First-principles data

FrRbHfF<sub>6</sub> (#156) / r²SCAN / net magnetic moment μ 0.00 μB per atom
LiFeSn (P4/nmm) / GGA-PBEsol / net magnetic moment μ 0.00 μB per atom
scandium borate (ScBO<sub>3</sub>) (#155) / r²SCAN / formation energy -3.20 eV atom⁻¹
Hf<sub>2</sub>Ti<sub>2</sub>Ag<sub>3</sub> (#139) / r²SCAN / modulus of rigidity (G) 48 GPa / Young's modulus E 127 GPa
LiAg<sub>3</sub>TiSe<sub>4</sub> (#215) / r²SCAN+rVV10 / net magnetic moment μ 0.00 μB per atom
Zr<sub>3</sub>Fe<sub>3</sub>BeGe<sub>2</sub> (#189) / GGA-PBE / net magnetic moment μ 0.00 μB per atom
rhombohedral LaGaO3 (R-3c) / HSE / net magnetic moment μ 0.00 μB per atom
CaAl2S4 (I-4) / GGA-PBE / ρ 2.21 g/cm^3 / energy relative to competing phases 41 meV atom⁻¹ / cohesive energy 4.38 eV atom⁻¹
CaIn<sub>2</sub>N<sub>2</sub> (#166) / r²SCAN / formation energy -0.49 eV atom⁻¹
Na3Fe4O7 (P1) / r²SCAN+U / formation energy -1.70 eV atom⁻¹
Ba<sub>3</sub>In<sub>2</sub>O<sub>5</sub>Cl<sub>2</sub> (#139) / r²SCAN+rVV10 / net magnetic moment μ 0.00 μB per atom
Cs<sub>3</sub>Sn<sub>2</sub>I<sub>9</sub> (#156) / r²SCAN+rVV10 / V/N 44.0 Å³/atom
CuAl<sub>2</sub>Cl<sub>7</sub> (#113) / HSE / calculated energy band gap 4.49 eV
KInSe2 (I-42d) / r²SCANh / net magnetic moment μ 0.00 μB per atom
YAg<sub>2</sub>Ge<sub>2</sub> (#139) / r²SCAN / net magnetic moment μ 0.00 μB per atom
La2GaPS6 (#7) / r²SCAN / ρ 4.02 g/cm^3 / energy relative to competing phases 50 meV atom⁻¹ / cohesive energy 4.71 eV atom⁻¹
KBrF6 (R-3) / PBE0 / net magnetic moment μ 0.00 μB per atom
CsPtF<sub>3</sub> (#221) / r²SCAN / largest site-resolved magnetic moment 1.09 μ_B / magnetization 0.00 T / energy by which FM order is favored over the best competing order -274 meV per magnetic atom
Hg3IBr5 (Cc) / r²SCAN+rVV10 / modulus of rigidity (G) 7 GPa / Young's modulus E 17 GPa
TlAg<sub>5</sub>Te<sub>3</sub> (#11) / GGA-PBE / formation energy -0.08 eV atom⁻¹
BaPt<sub>2</sub>Ge<sub>2</sub> (#129) / GGA-PBE / net magnetic moment μ 0.00 μB per atom
K<sub>3</sub>LuF<sub>6</sub> (#14) / r²SCAN / formation energy -3.56 eV atom⁻¹
Zr<sub>10</sub>Co<sub>10</sub>Ga<sub>10</sub>H<sub>9</sub> (#81) / r²SCAN / largest site-resolved magnetic moment 1.18 μ_B / magnetization 0.00 T / magnitude of the spin polarization at the Fermi level 3 %
Mg<sub>2</sub>Ru<sub>3</sub>PdSn<sub>2</sub> (#115) / r²SCAN / V/N 15.7 Å³/atom